Calculated properties

We ran r2SCAN on CrHfN2 (P4/mmm, No. 123) (remark: doubtful: it includes the strain energy of another functional's geometry) and found that its heat of formation is -1.43 eV atom⁻¹.
We ran LDA on Ge2Al2Te5 (P-3m1) and found that its heat of formation is -0.23 eV atom⁻¹.
When Al2Mn6Dy3 (I-42m, No. 121) is calculated with PBE, the heat of formation is -0.07 eV atom⁻¹.
We ran PBE on SnCs4S4 (P-43m, No. 215) (remark: doubtful: it includes the strain energy of another functional's geometry) and found that its heat of formation is -0.98 eV atom⁻¹.